When KNaTl2O2 [Cm] is calculated with r²SCAN, the electron effective mass is 0.41 electron masses.

When Hf2Pt2S3Se5 [Cm] is calculated with rVV10, the lowest optical phonon at the zone centre (negative if imaginary) is 54.10 cm⁻¹.

We ran PBEsol on the (10-10) face of Ba3MnSb2O6 [P-3m1] (10.0 Å thick film) and found that its surface energy is 0.66 J/m².

We ran HSE06 on the (110) surface of NaTaN2 [I-42d] (7.5 Å film) and found that its computed smallest direct gap is 2.118 eV.

When the point defect Fe_Pt in CsHPtF6 [C2] (site fraction 1/4) is calculated with HISS (remark: doubtful), the computed widest gap near the Fermi level is 2.333 eV.

We ran HSE06 on CoNi2Cu2Al5 [P4mm] (remark: doubtful) and found that its spin polarisation near the Fermi level is -2.99 %.

When the point defect F_i^0 in Ag2HgSe2 [C2/m] (pure-element reservoirs, 35-atom supercell) is calculated with PBEsol, the formation energy is -1.62 eV.

When Pt2Te [P63/mmc] is calculated with r2SCAN+SOC, the density of states within about 0.2 eV of the Fermi level is 0.478 states/eV per atom.